SrMgZn11 [C2/m, No. 12] | r2SCAN meta-GGA | main component V_zz of the EFG tensor at Sr 2.09 ×10²¹ V/m² | quadrupole asymmetry parameter for strontium 0.05 | Sr quadrupolar coupling constant C_Q (absolute value) 15.4 MHz | frequency of the uppermost Sr NQR line 2.57 MHz | main component V_zz of the EFG tensor at Mg -0.54 ×10²¹ V/m² | quadrupole asymmetry parameter for magnesium 0.01
Pd6BiSb [P4/mmm, No. 123] | r2SCAN meta-GGA | average Bader volume per Pd atom 16.3 Å3 | average Bader volume per Bi atom 18.9 Å3 | average Bader volume per Sb atom 17.6 Å3
Ca2YMg3 [P4/mmm] | r2SCAN meta-GGA | atomic volume 30.0 Å³ per atom
Ca2Pt3Al9 [Cmcm, No. 63] | r2SCAN meta-GGA | C11 253 GPa | C12 80.2 GPa | C13 46.2 GPa | C22 245 GPa | C23 53.9 GPa | C33 205 GPa
RbNa2NiO2 [I4/mmm, No. 139] | r2SCAN meta-GGA | electron band mass 29.00 m0
Dion–Jacobson CsBiNb2O7 | GW (G₀W₀@r2SCAN) | calculated band-gap energy 4.34 eV
AuAlS2 [P63/mmc] | r2SCAN meta-GGA | Pugh's ductility index (B/G) 2.61 | compressional wave velocity 4.64 km s⁻¹ | shear-wave speed c_s 2.34 km s⁻¹ | Debye velocity 2.62 km s⁻¹ | Debye temperature 291 K | lower limit of lattice thermal conductivity 0.72 W/m·K
CaSnSb [Cmcm, No. 63] | r2SCAN+rVV10 | ε_2 at 3 eV excluding the intraband (Drude) term 6.6 | ε_2 at 5 eV excluding the intraband (Drude) term 6.1